Simulation summary

formula  space group  method  result
Sr-Pt-Sn-Bi compound Sr2Pt4SnBi3  P-4m2  r²SCAN+rVV10  cell volume per atom 24.7 A^3/atom
KCe2PaO6(O2)  P2/m  r2SCAN  cell volume per atom 14.4 A^3/atom
rubidium zinc bromide Rb3ZnBr5  Pnma  r²SCAN+rVV10  conduction-band effective mass 0.38 m_e
rubidium manganese fluoride RbMnF4  P2_1/c  r²SCAN+U  elastic stiffness C11 63.7 GPa; elastic stiffness C12 19.6 GPa; elastic stiffness C13 24.2 GPa; elastic stiffness C22 91.3 GPa; elastic stiffness C23 20.2 GPa; elastic stiffness C33 101 GPa